{"compound": "decomposition of surface-bound MoOCl4 to surface-bound MoCl4 and O on Mo(110) with 5.3 coadsorbed H atoms per nm²", "system": "1.12 nm² of surface per periodic cell", "method": "optB88-vdW//rev-vdW-DF2", "remark": "the same calculation in rev-vdW-DF2 missed its lab check on clean surfaces' barriers; the saddle has no imaginary mode on a rigid slab; any barrier to entering the layer is left out; the top lies below the separated reactants or products", "E_a,app (from the gas-phase reactant) [eV]": -5.79}
{"compound": "reaction SiH2I2* → SiHI2* + H* on Si-terminated PtSi(011) (axes b < a < c) precovered with 3.8 CH3 per nm²", "system": "1.58 nm² of surface per periodic cell", "method": "optB88-vdW//rev-vdW-DF2", "remark": "the same calculation in rev-vdW-DF2 missed its lab check on clean surfaces' barriers; any barrier to entering the layer is left out", "E_a,app (from the gas-phase reactant) [eV]": -0.46}
{"compound": "reaction Ti(N(CH3)2)3(Cp)* → Ti(cyclo[CCHCHCHCH])(N(CH3)2)3* + H* on Si-terminated C54-TiSi2(111) precovered with 4.4 I per nm²", "system": "1.82 nm² of surface per periodic cell", "method": "RPBE//rev-vdW-DF2", "remark": "the layer rearranges into a higher form than its reference, and a lower one may exist", "E_a,app (from the gas-phase reactant) [eV]": 3.61}
{"compound": "SiH2I2* dissociation to SiH2I* + I* on the (112) face of Si-terminated tetragonal WSi2 carrying 9.6 CO per nm²", "system": "1.24 nm² of surface per periodic cell", "method": "r2SCAN+rVV10//rev-vdW-DF2", "remark": "the same calculation in rev-vdW-DF2 missed its lab check on clean surfaces' barriers; the layer has a lower arrangement that the search missed; the barrier may be too high, as the path starts above the reactants' lowest state; the surface itself rearranges; counts from the reactant's rearranged layer; the top may be too high, as its layer is in a higher form than the reactant's; the search may have missed a lower arrangement of the layer; may include a further rebuilding of the surface; the layer is metastable; only an estimate, as no saddle converged", "E_a,app (from the gas-phase reactant) [eV]": 1.24}
{"compound": "the reaction Ir(CH2CHCH2)3* → Ir(CH2CHCH2)2(CH2CCH2)* + H* on Ir(111) precovered with 7.4 O per nm²", "system": "1.61 nm² cell", "method": "optB88-vdW//rev-vdW-DF2", "remark": "the same calculation in rev-vdW-DF2 missed its lab check on clean surfaces' barriers; the barrier may be far too high, as the path may not begin at the reactant's lowest pose; any barrier to entering the layer is left out", "E_a,app (from the gas-phase reactant) [eV]": -0.57}
{"compound": "formation of OH* and H* from H2O* on the Al/Rh-terminated RhAl(110) slab with AlCl preadsorbed at a surface density of 3.0 nm⁻²", "system": "1.01 nm² of surface per periodic cell", "method": "r2SCAN+rVV10//rev-vdW-DF2", "remark": "the same calculation in rev-vdW-DF2 missed its lab check on clean surfaces' barriers; the search may have missed a lower arrangement of the layer; any barrier to entering the layer is left out", "E_a,app (from the gas-phase reactant) [eV]": -0.14}
{"compound": "the reaction SiH3Cl* → SiH2Cl* + H* on Si-terminated tetragonal MoSi2(112) precovered with 9.7 CO per nm²", "system": "1.24 nm² cell", "method": "optB88-vdW//rev-vdW-DF2", "remark": "the same calculation in rev-vdW-DF2 missed its lab check on clean surfaces' barriers; the layer has a lower arrangement that the search missed; the surface itself rearranges; counts from the reactant's rearranged layer; the top may be too high, as its layer is in a higher form than the reactant's; may include a further rebuilding of the surface; the top lies below the separated reactants or products", "E_a,app (from the gas-phase reactant) [eV]": 0.94, "transition-state destabilisation relative to the clean surface, both energies referenced to the gas (positive = less stable) [eV]": 0.93}
{"compound": "MoCl5(a) → MoCl4(a) + Cl(a) on Si-terminated Mo3Si(110) predosed to a coverage of 14.8 H atoms/nm²", "system": "1.35 nm² of surface per periodic cell", "method": "r2SCAN+rVV10//rev-vdW-DF2", "remark": "the same calculation in rev-vdW-DF2 missed its lab check on clean surfaces' barriers; the layer rearranges into a higher form than its reference, and a lower one may exist; a lower path, on which other bonds change too, may exist; any barrier to entering the layer is left out", "E_a,app (from the gas-phase reactant) [eV]": -3.36}
{"compound": "the reaction AlI3* → AlI2* + I* on Al/Sc-terminated Al3Sc(111) precovered with 4.3 N(CH3)2 per nm²", "system": "1.16 nm² cell", "method": "optB88-vdW//rev-vdW-DF2", "remark": "the same calculation in rev-vdW-DF2 missed its lab check on clean surfaces' barriers; the layer rearranges into a higher form than its reference, and a lower one may exist; any barrier to entering the layer is left out", "E_a,app (from the gas-phase reactant) [eV]": -0.27}
{"compound": "reaction Cu(P(CH3)3)(acac)* → Cu(CH3C(O)CHC(CH2)O)(P(CH3)3)* + H* on Cu(111)", "system": "acac: acetylacetonate", "method": "RPBE//rev-vdW-DF2", "E_a,app (from the gas-phase reactant) [eV]": 1.65}
{"compound": "the reaction SiH2Cl2* → SiH2Cl* + Cl* on Si-terminated NiSi2(111) precovered with 5.2 CH2CHCH2 per nm²", "system": "1.15 nm² cell", "method": "RPBE//rev-vdW-DF2", "remark": "the layer has a lower arrangement that the search missed; the surface itself rearranges; the layer rearranges into a higher form than its reference, and a lower one may exist; the search may have missed a lower arrangement of the layer; the barrier may be too low, as DFT didn't follow the whole path", "E_a,app (from the gas-phase reactant) [eV]": 2.29}
{"compound": "reaction Rh(EtCp)(cod)* → Rh(EtCp)* + cod* on Rh(211) precovered with 11.2 H per nm²", "system": "1.78 nm² cell, cod: 1,5-cyclooctadiene", "method": "optB88-vdW//rev-vdW-DF2", "remark": "the same calculation in rev-vdW-DF2 missed its lab check on clean surfaces' barriers; the barrier may be too high, as the path starts above the reactants' lowest state; a lower path, on which other bonds change too, may exist; DFT didn't follow the whole path", "E_a,app (from the gas-phase reactant) [eV]": -0.65}